First-principles data

Q: What does r2SCAN give for trigonal Lu2CH2 (P-3m1, no. 164)?
A: The absorption cross section per particle volume (C_abs/V) for a small sphere immersed in water, 400 to 700 nm is 16 μm²/μm³ and the absorption cross section per particle volume (C_abs/V) for a small sphere immersed in water, 700 to 1350 nm is 3.8 μm²/μm³.